First-principles data

According to HSE06+SOC, the GaAs0.125P0.5625Sb0.3125/Ge interface (substrate: Ge(110)) (remark: this method failed a lab check: barrier for electrons) has a band offset CBM(Ge) − CBM(GaAs0.125P0.5625Sb0.3125) of -0.326 eV.
In experiments on the interface of AlN with GaN, the conduction band offset is 2 eV (AlN's edge is the higher). According to HSE06+SOC, the AlN/GaN interface (substrate: Al0.5Ga0.5N(0001)) has a band offset CBM(GaN) − CBM(AlN) of -1.38 eV, a computed energy gap of AlN of 5.36 eV and a computed energy gap of GaN of 3.29 eV.
At the HSE06+SOC level, the ZnCdSe (18.75% Zn)/Hg0.1875Cd0.8125S0.875Se0.125 interface (substrate: InP(001)) shows a band offset CBM(Hg0.1875Cd0.8125S0.875Se0.125) − CBM(Zn0.1875Cd0.8125Se) of -0.235 eV, a band offset VBM(Zn0.1875Cd0.8125Se) − VBM(Hg0.1875Cd0.8125S0.875Se0.125) of 0.390 eV, a computed energy gap of Zn0.1875Cd0.8125Se of 1.46 eV and a computed energy gap of Hg0.1875Cd0.8125S0.875Se0.125 of 1.61 eV.
According to HSE06+SOC, Si0.96875Sn0.03125/Ge on Si(001) has a band offset CBM(Ge) − CBM(Si0.96875Sn0.03125) of 0.405 eV, a band offset VBM(Si0.96875Sn0.03125) − VBM(Ge) of -0.921 eV, a computed energy gap of Si0.96875Sn0.03125 of 0.971 eV and a computed energy gap of Ge of 0.455 eV.
At the HSE06+SOC level, the In0.25Al0.125Ga0.625As/Al0.25Ga0.75As0.75Sb0.25 interface (substrate: GaAs(001)) shows a band offset CBM(Al0.25Ga0.75As0.75Sb0.25) − CBM(In0.25Al0.125Ga0.625As) of 0.348 eV, a band offset VBM(In0.25Al0.125Ga0.625As) − VBM(Al0.25Ga0.75As0.75Sb0.25) of -0.237 eV, a computed energy gap of In0.25Al0.125Ga0.625As of 1.16 eV and a computed energy gap of Al0.25Ga0.75As0.75Sb0.25 of 1.27 eV.
According to a dielectric-dependent hybrid+SOC, the AgTaO3/NaSbO3 interface (substrate: SrTiO3(001)) (remark: this method failed a lab check: barrier for electrons) has a band offset CBM(NaSbO3) − CBM(AgTaO3) of -1.29 eV.
At the HSE06+SOC level, In0.9375Ga0.0625As/InP0.8125Sb0.1875 on InAs(001) shows a band offset CBM(InP0.8125Sb0.1875) − CBM(In0.9375Ga0.0625As) of 0.399 eV, a band offset VBM(In0.9375Ga0.0625As) − VBM(InP0.8125Sb0.1875) of 0.0200 eV, a computed energy gap of In0.9375Ga0.0625As of 0.277 eV and a computed energy gap of InP0.8125Sb0.1875 of 0.696 eV.
According to HSE06+SOC, the GaAs/InGaP (75% In) interface (substrate: GaAs(001)) has a band offset CBM(In0.75Ga0.25P) − CBM(GaAs) of -0.0551 eV, a band offset VBM(GaAs) − VBM(In0.75Ga0.25P) of 0.366 eV, a computed energy gap of GaAs of 1.30 eV and a computed energy gap of In0.75Ga0.25P of 1.61 eV.